Computed values

ZnInGaO4 (R3m, rhombohedral), Li_i, ordered model, charge +1, no free-carrier scattering, 1e20 defects/cm³, averaged over directions
functional: PBEsol (partly with r2SCAN force constants) + T-matrix and Boltzmann transport
remark: the same calculation in r2SCAN missed its lab check on dopants that give free carriers; the defect's scattering is probably a little low; the real, disordered material conducts heat much less well
κ_ph at T = 200 K: 33.8 W/(m K)
κ_ph at T = 400 K: 14.7 W/(m K)
κ_ph at T = 600 K: 9.38 W/(m K)

4H-SiC, vanadium-on-silicon substitution, 4H polytype, quasi-cubic (k) Si site, charge +1, no free-carrier scattering, 1e20 defects/cm³, averaged over directions
functional: r2SCAN + T-matrix and Boltzmann transport
remark: this method missed its lab check on dopants that give free carriers; the defect's scattering is probably a little low
κ_ph at T = 200 K: 450 W/(m K)
κ_ph at T = 400 K: 175 W/(m K)
κ_ph at T = 600 K: 114 W/(m K)

AlN, Zn_i, neutral, 1e20 defects/cm³, averaged over directions
functional: r2SCAN + T-matrix and Boltzmann transport
remark: this method missed its lab check
κ_ph at T = 200 K: 159 W/(m K)
κ_ph at T = 400 K: 92.5 W/(m K)
κ_ph at T = 600 K: 69.1 W/(m K)

zinc-blende GeSi (F-43m, cubic), Fe_Ge, ordered model, neutral, 1e20 defects/cm³
functional: PBEsol (partly with r2SCAN force constants) + T-matrix and Boltzmann transport
remark: the same calculation in r2SCAN missed its lab check; from a small supercell, whose images affect the defect strongly; the real, disordered material conducts heat much less well
κ_ph at T = 200 K: 97.1 W/(m K)
κ_ph at T = 400 K: 52.9 W/(m K)
κ_ph at T = 600 K: 36.7 W/(m K)

Si, F_Si, neutral, 1 unpaired electron, F relaxed off the site, like an interstitial beside a vacancy, 1e20 defects/cm³
functional: HSE06 (partly with r2SCAN force constants) + T-matrix and Boltzmann transport
remark: the same calculation in r2SCAN missed its lab check; leaves out scattering by the defect's spin or reorientation; rough, as its spin state depends on the k-points; rough, as an atom is too loosely held to be harmonic
κ_ph at T = 200 K: 67.8 W/(m K)
κ_ph at T = 400 K: 41.5 W/(m K)
κ_ph at T = 600 K: 31.5 W/(m K)

MgO (Fm-3m), Pt on Mg's site, neutral, 2 unpaired electrons, 1e20 defects/cm³
functional: PBEsol (partly with r2SCAN force constants) + T-matrix and Boltzmann transport
remark: the same calculation in r2SCAN missed its lab check; leaves out scattering by the defect's spin or reorientation
κ_ph at T = 200 K: 50.4 W/(m K)
κ_ph at T = 400 K: 29.4 W/(m K)
κ_ph at T = 600 K: 19.7 W/(m K)

C (Fd-3m, cubic), As_i, charge +1, 2 unpaired electrons, no free-carrier scattering, 1e20 defects/cm³
functional: r2SCAN + T-matrix and Boltzmann transport
remark: this method missed its lab check on dopants that give free carriers; leaves out scattering by the defect's spin or reorientation
κ_ph at T = 200 K: 592 W/(m K)
κ_ph at T = 400 K: 348 W/(m K)
κ_ph at T = 600 K: 324 W/(m K)

β-Ga2O3, As_Ga, octahedral Ga site, neutral, 1e20 defects/cm³, averaged over directions
functional: HSE06 (partly with r2SCAN force constants) + T-matrix and Boltzmann transport
remark: the same calculation in r2SCAN missed its lab check
κ_ph at T = 200 K: 22.9 W/(m K)
κ_ph at T = 400 K: 10.7 W/(m K)
κ_ph at T = 600 K: 7.16 W/(m K)